DFT results

Crystal  Symmetry  Functional  Remark  Calculated minimum direct band gap [eV]
SnAu2Br8  P-1  r²SCAN+rVV10  doubtful: the gap is so narrow that the bands may be crossed or inverted  0.385